r2SCAN+D3(BJ) predicts that a 2D sheet of rhombohedral Ga2SnI6 in R3, rhombohedral (1 monolayer) has a ΔEf of -0.7 eV per atom.

r2SCAN+SOC predicts that orthorhombic Au6Sn2Bi3Sb in Amm2, orthorhombic (remark: doubtful: it includes the strain energy of another functional's geometry) has a ΔEf of 0.0 eV per atom.

AM05 gives orthorhombic Li3Ca3Zn5Sn in Imm2, orthorhombic a ΔEf of -0.1 eV per atom.

vdW-DF3-opt1 gives orthorhombic Rb2PdF3Br in Amm2, orthorhombic (remark: doubtful: it includes the strain energy of another functional's geometry) a ΔEf of -2.1 eV per atom.

PBEsol gives orthorhombic Zr3GaO in Cmcm, orthorhombic a ΔEf of -1.5 eV per atom.

LAK predicts that Cs3Ag2Cl3IBr in I-4m2 (remark: doubtful: it includes the strain energy of another functional's geometry) has a ΔEf of -1.6 eV per atom.

PBEsol+D3 predicts that orthorhombic K4Zn2PbSn in Amm2, orthorhombic (remark: doubtful: it includes the strain energy of another functional's geometry) has a ΔEf of -0.1 eV per atom.

HSE06 gives tetragonal ordered LiBr0.5I0.5 in I-42d, tetragonal a ΔEf of -1.6 eV per atom.

rev-vdW-DF2 predicts that Ti2TaSi2 in P4/mbm (remark: doubtful: it includes the strain energy of another functional's geometry) has a ΔEf of -0.8 eV per atom.

HSE06 predicts that monoclinic MgLi2SiSTe3 in Cm, monoclinic has a ΔEf of -0.8 eV per atom.

rev-vdW-DF2 predicts that hexagonal Ru3Ge in P6_3/mmc, hexagonal has a ΔEf of 0.2 eV per atom.

r2SCAN predicts that hexagonal ordered NaSe0.5S0.5 in P6_3mc, hexagonal has a ΔEf of -1.0 eV per atom.